[r²SCAN] Ru at the coincidence-site-lattice interface Rh(111)/bcc Ta(110), solute coverage 1 atom per 0.75 nm², 6:5 coincidence cell, 19.5° rotation, Ta strained -0.4% and -2.4% (remark: not checked against measurements; an idealized interface, with no sites tried inside the Ta; the host has moments that may be an artifact; the conductor would break within itself first): E_seg^FS, solute from a bulk substitutional site in Rh to the Rh fracture surface (negative = binding) = -0.11 eV